DFT results

Compound; Space group; Case; Functional; Remark; Result
orthorhombic titanium orthosilicate (TiSiO₄); Cmmm; neutral titanium on the silicon site, 24-atom cell; HSE06; -; "theoretical widest band gap in the vicinity of the Fermi level 2.911 eV; theoretical E_LUMO − E_HOMO 2.911 eV"
orthorhombic IrPtGe₂; Pmn2₁; -; PBEsol; -; mean density of states in a window of roughly ±0.4 eV centred on EF 0.186 states/eV per atom
defect stannite zinc indium selenide (1 0 1); -; 15.3 Å film; PBEsol; -; ionization potential 5.75 eV
orthorhombic NbMo₃S₈; Pmm2; phosphorus dopant on a sulfur site (site 3 of 4), 6.25% P; optB88-vdW; doubtful; mean density of states in a window of roughly ±0.4 eV centred on EF 0.339 states/eV per atom
corundum-type divanadium trioxide (0001); R-3c; 4.8 Å film; PBE; -; "mean nearest-neighbour distance 1.835 Å; geometric slab thickness excluding atomic radii 3.636 Å; closest atom–atom distance 1.799 Å"
YAuPb; F-43m; (110) surface, 7.1 Å film; PBE; -; mean density of states in a window of roughly ±0.2 eV centred on EF 0.949 states/eV per atom
rhombohedral carbon (C); R-3m; 2D sheet, 2 layers; LDA; -; cleavage energy Ecl 0.15 J m-2
orthorhombic Lu₂CoAl₈; Cmmm; niobium dopant on a lutetium site, 1 in 6; SevenNet-l3i5 (machine-learned potential); -; substitution energy E_sub 0.47 eV
zinc blende indium monoantimonide; -; neutral antimony vacancy, 32-atom cell, In-rich; PBE; -; energy of formation 1.93 eV
hexagonal molybdenum mononitride (MoN); P6₃/mmc; neutral nitrogen vacancy, 32-atom cell; PBE+U; -; mean density of states in a window of roughly ±0.4 eV centred on EF 0.408 states/eV per atom
cubic TaTi; Pm-3m; -; LDA; -; theoretical energy gap 0.00 eV
tetragonal Si₅GeN₈; I-4; -; WC; doubtful: it includes the strain energy of another functional's geometry; formation energy referenced to the I-43d phases of Si₃N₄ and Ge₃N₄ 3.792 meV per atom
monoclinic SnSiO₄; P2₁; chlorine dopant on an oxygen site (site 3 of 8), 1 in 16; SevenNet-0 (machine-learned potential); -; substitution energy E_sub 2.77 eV
RbK2AgCr2O8; P-3m1; -; PBE; doubtful; average electron effective mass 3.11 m_0
BaLaFe2O6; Fm-3m; -; MACE-MPA-0 (machine-learned potential); -; bulk modulus B 169 GPa
L11 NiCu (11-20); -; 7.4 Å film; PBEsol; -; "mean nearest-neighbour distance 2.398 Å; geometric slab thickness excluding atomic radii 6.149 Å; closest atom–atom distance 2.345 Å"